Calculated properties

HSEsol predicts that cubic PbTiO3 in Pm-3m (started as Pm-3m) (remark: doubtful: it includes the strain energy of another functional's geometry) has an energy relative to the P4mm structure of 22.77 meV/atom.
RPBE gives cubic O3SrTi (input space group Pmmm, No. 47) (remark: doubtful: it includes the strain energy of another functional's geometry) an energy relative to the P4mm structure of -0.12 meV/atom.
DFT-PBE predicts that rhombohedral BaO3Ti (remark: doubtful: it includes the strain energy of another functional's geometry) has an energy relative to the P4mm structure of -1.70 meV/atom.
DFT (LDA) gives NaBiO2 in R-3m an energy relative to the P4mm structure of 126.0 meV/atom.
PET-OMat-S (machine-learned potential) gives cubic NiFe intermetallic in Pm-3m an energy relative to the P4mm structure of 116.6 meV/atom.
DFT-PBEsol predicts that rhombohedral strontium hafnium oxide (SrHfO3) in R3m has an energy relative to the P4mm structure of 0.06 meV/atom.
DFT-PBEsol predicts that cubic perovskite O3PbZr (input space group Pmmm, No. 47) (remark: doubtful: it includes the strain energy of another functional's geometry) has an energy relative to the P4mm structure of 25.10 meV/atom.